PBEsol ΔSCF on r²SCAN+rVV10 geometries gives a surface Al atom (bonded to 3 N, and to Cl of the adsorbate; 0.1 Å below the adsorbate-free surface's top heavy atom) beside reacted SiHCl3 (split into Cl2HSi (on Al and N) and Cl (on Al)) on clean (10-10)-oriented AlN surface (surface concentration Γ = 1.08 nm⁻²) (remark: its lab check passed, but had no case like this; other products may be lower) a XPS chemical shift of Al 2p3/2 from the substrate component of 0.45 eV.
r²SCAN ΔSCF on r²SCAN+rVV10 geometries gives a surface Al atom (bonded to H and 3 O; 0.5 Å above the adsorbate-free surface's top heavy atom) beside the adsorbed product of the step SiH3* → SiH2* + H* (earlier: SiH3(NiPr2) dissociates at its bond to NiPr2) on bare α-Al2O3(0001) (coverage 0.73 per nm²) (remark: its lab check passed, but had no case like this; the product may have lower forms) a XPS chemical shift of Al 2p3/2 from the substrate component of -1.29 eV, an initial-state Al 2p3/2 chemical shift referenced to the substrate signal of -1.57 eV and an Al 2p3/2 final-state shift vs. the substrate line of 0.28 eV.
r²SCAN ΔSCF on r²SCAN+rVV10 geometries predicts that an Al atom (in C2H6Al; bonded to 2 C, and to 2 O of the surface) of the adsorbed product of the step O-H* + AlMe3 → O-AlMe2* + CH4 on hydroxylated wurtzite ZnO(10-10) with 3.0 on-top OH, 3.0 μ-OH and 3.0 H2O per square nanometre (surface concentration Γ = 0.75 nm⁻²) (remark: not checked against measurements; the product may have lower forms) has an Al 2p3/2 BE shift from Al bound to 3 C in gas-phase TMA of -1.72 eV, an initial-state term of the Al 2p3/2 BE shift, ref. Al bonded to 3 C in gaseous AlMe3 of -0.67 eV and a ΔEFS, final-state Al 2p3/2 shift relative to Al with 3 C neighbours in free trimethylaluminium of -1.05 eV.
HSE06 ΔSCF on r²SCAN+rVV10 geometries gives an Al atom (bonded to 3 O, and to O of the surface) of intact adsorbed Al(OEt)3 on α-cristobalite SiO2(101) with 4.9 single silanols per nm² (coverage 0.61 per nm²) (remark: not checked against measurements) a core-level Al 2p3/2 binding-energy shift (relative to Al bonded to 3 O in gaseous Al(OEt)3) of -0.45 eV.